DFT results

With HSE06 + spin-orbit coupling, we obtain for conduction electrons in ScNbNi2Sn2 in R3m a thermopower S with 1e+18 carriers/cm³ at 300 K of -579 uV/K, a thermopower S with 1e+19 carriers/cm³ at 300 K of -382 uV/K, a thermopower S with 1e+20 carriers/cm³ at 300 K of -190 uV/K and a thermopower S with 1e+21 carriers/cm³ at 300 K of -51 uV/K.
With r2SCAN, we obtain for BaCO3 in R3m a max. phonon frequency of 1525 cm^-1, a highest zone-centre LO frequency of 1525 cm^-1, a ⟨ωph⟩ of 503 cm^-1, a Debye temp. (from avg. phonon frequency) of 965 K, a largest phonon band gap of 426 cm^-1 and a zero-point energy correction of 93.5 meV/atom.